DFT results

Compound	Symmetry	Functional	Cell volume per atom [Å³/atom]
BaSrCu10	Pmmm	DFT-r2SCAN	16.1
CuCd$_{2}$InSe$_{4}$	Cm, no. 8	r2SCAN+rVV10	26.2
BaCu(TeO$_{3}$)$_{2}$	C2/c, no. 15	r2SCAN+U	17.9
LaNi$_{2}$Rh	R$\bar{3}$m, no. 166	DFT-r2SCAN	18.2
Ba2Mg16Ag	R3m	DFT-r2SCAN	26.1
RbCo$_{2}$PdBr$_{8}$	P$\bar{1}$, no. 2	r2SCAN+U+rVV10	28.7
Rb$_{2}$SiSe$_{2}$S	C2/m, no. 12	r2SCAN+rVV10	31.6
Ba$_{2}$PdTiO$_{6}$	Fm$\bar{3}$m, no. 225	DFT-r2SCAN	12.8
TlAg$_{2}$BiI$_{6}$	R3, no. 146	r2SCAN+rVV10	37.6
Ba$_{3}$Sr$_{6}$Ca	P2$_{1}$/m, no. 11	DFT-r2SCAN	57.9
Na$_{3}$SrEu$_{2}$Sb$_{2}$As	Amm2, no. 38	r2SCAN+rVV10	29.1
Ba6Rh2PtAu	R3	DFT-r2SCAN	38.7
Mn$_{2}$Te$_{3}$Se	Pm, no. 6	r2SCAN+rVV10	24.9
MgGa$_{4}$Al	P$\bar{6}$m2, no. 187	DFT-r2SCAN	18.3
Rb$_{2}$BaCdAs$_{2}$	Pmc2$_{1}$, no. 26	r2SCAN+rVV10	31.8
Sc2Ru3Sn	Cmmm	DFT-r2SCAN	16.3
PbNiCo3O8	C2/m	r2SCAN+U	11.5
K3InPu2O9	P-3m1	DFT-r2SCAN	14.8
CsLu(BH$_{4}$)$_{4}$	I4$_{1}$/a, no. 88	DFT-r2SCAN	11.9
CaAc$_{2}$NpO$_{6}$	P2$_{1}$/c, no. 14	r2SCAN+U	16.4
Rb$_{2}$NdSmS$_{4}$	P2/m, no. 10	r2SCAN+rVV10	28.6
Sc$_{2}$Pt$_{3}$Si$_{5}$	Ibam, no. 72	DFT-r2SCAN	16.2
Pd2CuAl	Fm-3m	DFT-r2SCAN	13.6
Li$_{3}$CoFeO$_{5}$	C2/m, no. 12	r2SCAN+U	8.3
TiV2Se4S2	P3m1	r2SCAN+rVV10	20.7
Nb$_{2}$V$_{3}$Ni	R$\bar{3}$m, no. 166	DFT-r2SCAN	14.5
Eu$_{2}$O$_{2}$Br	C2/m, no. 12	DFT-r2SCAN	20.8
NaLiNb2Se4	P-3m1	DFT-r2SCAN	19.3
La4AlSn8	Pmm2	DFT-r2SCAN	29.0
ZrTiIr$_{2}$	Cmcm, no. 63	DFT-r2SCAN	16.7
C$_{14}$H$_{15}$N$_{5}$O$_{6}$	Pc, no. 7	r2SCAN+rVV10	9.5
YSc2Cu4Ge2Si2	Immm	DFT-r2SCAN	15.8